B3LYP run on Sc4In3N7 (space group C2/m), neutral indium-on-scandium antisite defect (In_Sc) (site 1 of 2), 28-atom cell finished: computed largest energy gap near the Fermi level = 3.197 eV, computed E_gap (HOMO-LUMO) = 3.197 eV
GGA-PBE run on PdNiSi2 (space group P2_1/m), (0 1 0) surface plane, 5.1 Å film finished: vacuum work function = 4.53 eV
HSE06 hybrid DFT run on Al3AsSb2 (space group P3m1), (11-20) surface plane, 4.2 Å film finished: ionization energy = 5.74 eV
PBE+rVV10L run on Bi2Te3, 2D sheet finished: E_vac − E_CBM = 4.55 eV